Simulation summary

| compound | symmetry | theory | result |
|---|---|---|---|
| delafossite CuScO2 | R-3m | r2SCAN | field gradient Vzz (Cu) -8.52 ×10²¹ V/m²; field gradient's asymmetry (Cu) 0.00; quadrupole coupling size (Cu) 45.3 MHz; highest NQR line (Cu) 22.7 MHz; field gradient Vzz (Sc) 3.80 ×10²¹ V/m²; field gradient's asymmetry (Sc) 0.00 |
| K₂MgSnS₄ | I4̄, no. 82 | r²SCAN+rVV10 | field gradient Vzz (S) 13.3 ×10²¹ V/m²; field gradient's asymmetry (S) 0.06; quadrupole coupling size (S) 22.3 MHz; highest NQR line (S) 11.2 MHz |
| C₃₀H₂₄O₄P₂ | P1̄, no. 2 | r²SCAN+rVV10 | field gradient Vzz (P) 6.93 ×10²¹ V/m²; field gradient's asymmetry (P) 0.22 |
| BaAcGaS₄ | P2₁/m, no. 11 | r²SCAN+rVV10 | field gradient Vzz (Ba) -4.53 ×10²¹ V/m²; field gradient's asymmetry (Ba) 0.67; quadrupole coupling size (Ba) 25.9 MHz; highest NQR line (Ba) 13.9 MHz; field gradient Vzz (Ga) -1.56 ×10²¹ V/m²; field gradient's asymmetry (Ga) 0.86 |